DFT results

1. As$_{4}$GeHf$_{3}$O$_{18}$ (space group Cm): hybrid DFT (HSE06) calculated energy band gap 4.88 eV